Calculated properties

Y2TiPt2In3 (Amm2)
functional: r²SCAN
partial DOS of Y 4d states at E_F per eV and Y atom: 0.52
partial DOS of Ti 3d states at E_F per eV and Ti atom: 1.21
partial DOS of Pt 5d states at E_F per eV and Pt atom: 0.17
partial DOS of In 5s states at E_F per eV and In atom: 0.033
partial DOS of In 5p states at E_F per eV and In atom: 0.30

ZnNb4Te8 (F-43m)
functional: r2SCAN+rVV10
theoretical minimum direct band gap: 0.46 eV
theoretical electronic band gap E_g with SOC included: 0.00 eV

Sr2Pt6SbAs (Pmmn)
functional: r²SCAN
average volume per atom: 21.3 Å³/atom

YbMgF4 (C2/c)
functional: r²SCAN
average volume per atom: 12.7 Å³/atom

SrCaAg (I4mm)
functional: r²SCAN
intensity reflection coefficient at 450 nm: 47 %
intensity reflection coefficient at 550 nm: 72 %
intensity reflection coefficient at 633 nm: 77 %
intensity reflection coefficient at 650 nm: 77 %

Y2Pd3 (Cmce)
functional: r²SCAN
wavelength of the dip in R(λ): 610 nm
R_min at the reflectivity dip: 46 %

SrBeAsF (P4/nmm)
functional: r²SCAN
principal EFG component V_zz at the Sr site: -0.107 ×10²¹ V/m²
EFG asymmetry parameter η at the Sr site: 0.00
magnitude of e²qQ/h at the Sr site: 0.793 MHz
highest ν_NQR(Sr): 0.132 MHz
principal EFG component V_zz at the Be site: -0.012 ×10²¹ V/m²
EFG asymmetry parameter η at the Be site: 0.00

Hf2V4Zn3C3 (C2/c)
functional: r²SCAN
worst-axis ρ_0λ: 35.1 ×10⁻¹⁶ Ω m²
charge-current spin polarization P_j: -12 %

Cu2FeTi3S8 (R-3m)
functional: r²SCAN
partial DOS of Cu 3d states at E_F per eV and Cu atom: 0.084
partial DOS of Fe 3d states at E_F per eV and Fe atom: 1.66
partial DOS of Ti 3d states at E_F per eV and Ti atom: 0.95
partial DOS of S 3p states at E_F per eV and S atom: 0.086

ScFe3Ge2 (P63/mmc)
functional: r²SCAN
principal EFG component V_zz at the Sc site: -1.45 ×10²¹ V/m²
EFG asymmetry parameter η at the Sc site: 0.00
magnitude of e²qQ/h at the Sc site: 7.69 MHz
highest ν_NQR(Sc): 1.65 MHz
principal EFG component V_zz at the Ge site: 3.90 ×10²¹ V/m²
EFG asymmetry parameter η at the Ge site: 0.00

Ca2GeSe4 (Ama2)
functional: r2SCAN+rVV10 shifted to the HSE06 gap
long-wavelength refractive index: 2.47
electronic contribution to the dielectric constant: 6.10
589 nm refractive index: 2.64
zero-frequency electronic birefringence Δn(0): 0.073
birefringence (λ = 589 nm): 0.084
E_onset (direct absorption, α = 1/μm): 3.26 eV

Sr5PbTe6 (C2/m)
functional: r2SCAN+rVV10
electron DOS mass m_de: 0.94 m_e
effective conduction band density of states (300 K): 2.3e+19 per cm³
gap to the next-higher conduction band: 0.40 eV
hole effective mass: 1.1 m_e
m_h* (DOS): 1.7 m_e
N_V (300 K): 5.7e+19 per cm³